First-principles data

Calculations on Zr2Cu2Zn15 in R-3m with DFT-r2SCAN yield an avg. Im ε_inter for λ from 800 to 2500 nm of 42.
With DFT-r2SCAN, we obtain for LaPd6Ge4 in P-6m2 an avg. Im ε_inter for λ from 800 to 2500 nm of 39.
Calculations on TaNi2Sb2 in Pnma with r²SCAN+rVV10 yield an avg. Im ε_inter for λ from 800 to 2500 nm of 19.
With DFT-r2SCAN, we obtain for WCrCo2 in P4/mmm an avg. Im ε_inter for λ from 800 to 2500 nm of 51.
Calculations on Hf3NiZn2Al3 in P-62m with DFT-r2SCAN yield an avg. Im ε_inter for λ from 800 to 2500 nm of 28.
With r²SCAN+rVV10, we obtain for Ba2Ag4GeBi3 in P-4m2 an avg. Im ε_inter for λ from 800 to 2500 nm of 19.
With DFT-r2SCAN, we obtain for Y2CSb in P6_3/mmc an avg. Im ε_inter for λ from 800 to 2500 nm of 14.
Calculations on Sc5MoRu6 in Immm with DFT-r2SCAN yield an avg. Im ε_inter for λ from 800 to 2500 nm of 21.
With DFT-r2SCAN, we obtain for CoNi2Rh in I4/mmm an avg. Im ε_inter for λ from 800 to 2500 nm of 41.
With DFT-r2SCAN, we obtain for Y5GeP4 in I4/m an avg. Im ε_inter for λ from 800 to 2500 nm of 13.
With DFT-r2SCAN, we obtain for Ba2Rh4InSn in P-3m1 an avg. Im ε_inter for λ from 800 to 2500 nm of 34.
With DFT-r2SCAN, we obtain for Zr10CuSn7 in P-31m an avg. Im ε_inter for λ from 800 to 2500 nm of 29.
With DFT-r2SCAN, we obtain for NiRu3As8 in P2/m an avg. Im ε_inter for λ from 800 to 2500 nm of 10.
Calculations on Pd9PtIn2 in P4/mmm with DFT-r2SCAN yield an avg. Im ε_inter for λ from 800 to 2500 nm of 59.
Calculations on HfZrO in P21/c with DFT-r2SCAN yield an avg. Im ε_inter for λ from 800 to 2500 nm of 25.
With DFT-r2SCAN, we obtain for ZrRhAu in I4mm an avg. Im ε_inter for λ from 800 to 2500 nm of 27.
Calculations on ErPd2Ge in Pnma with DFT-r2SCAN yield an avg. Im ε_inter for λ from 800 to 2500 nm of 31.
With DFT-r2SCAN, we obtain for YRu2Sb2 in I4/mmm an avg. Im ε_inter for λ from 800 to 2500 nm of 21.
Calculations on V3MoB4 in Pmm2 with DFT-r2SCAN yield an avg. Im ε_inter for λ from 800 to 2500 nm of 34.
With DFT-r2SCAN, we obtain for Sr3Al3Ge2 in Cmcm an avg. Im ε_inter for λ from 800 to 2500 nm of 17.
Calculations on ZrNiPdAl5 in I4mm with DFT-r2SCAN yield an avg. Im ε_inter for λ from 800 to 2500 nm of 29.
Calculations on Co2NbIn in P4/mmm with DFT-r2SCAN yield an avg. Im ε_inter for λ from 800 to 2500 nm of 24.
Calculations on Ta2CrFe in Cmcm with DFT-r2SCAN yield an avg. Im ε_inter for λ from 800 to 2500 nm of 53.
With DFT-r2SCAN, we obtain for Zr8Co2Rh in C2/m an avg. Im ε_inter for λ from 800 to 2500 nm of 48.
With DFT-r2SCAN, we obtain for LaPd2Cu in Pnma an avg. Im ε_inter for λ from 800 to 2500 nm of 31.
With DFT-r2SCAN, we obtain for Y3MgAg4 in P4/mmm an avg. Im ε_inter for λ from 800 to 2500 nm of 31.
Calculations on Mn2CoIr in I-4m2 with DFT-r2SCAN yield an avg. Im ε_inter for λ from 800 to 2500 nm of 36.
With DFT-r2SCAN, we obtain for Ti4NbMn5 in P4/mmm an avg. Im ε_inter for λ from 800 to 2500 nm of 38.
Calculations on Y2TaRu5B2 in P4/mbm with DFT-r2SCAN yield an avg. Im ε_inter for λ from 800 to 2500 nm of 33.
With DFT-r2SCAN, we obtain for TiAuSi2 in Cmcm an avg. Im ε_inter for λ from 800 to 2500 nm of 28.
With DFT-r2SCAN, we obtain for Ca2AgGeSi2 in Fmmm an avg. Im ε_inter for λ from 800 to 2500 nm of 13.
Calculations on AgAu3Zn in P-1 with DFT-r2SCAN yield an avg. Im ε_inter for λ from 800 to 2500 nm of 36.